Computed values

Formula	Space group	System	observed	Functional	Computed Eg [eV]
BiSnCu2	P-6m2	-	-	r²SCAN	0.0
h-MgO	P63/mmc	at 16 GPa	MgO (Fm-3m) at ambient pressure: band gap 7.67 eV (ground-state structure, not zinc-blende)	PBE0@PBE	6.3
AlNa3CSe	Ima2	+1% biaxial strain parallel to (001)	-	HSE06@PBE	1.2
CdNb	Pmma	-	-	optB88-vdW	0.0
HfTi2MoO8	Imm2	-	-	WC	0.0
BiBa2SbO6	Fm-3m	+2.4% biaxial strain parallel to (001)	-	HSE06@PBE	2.5
In4TeSe2S	Fmm2	-3% biaxial strain parallel to (001)	-	WC+SOC	0.0
SnNb2Pb3O9	P4mm	-	-	GGA-PBEsol	0.0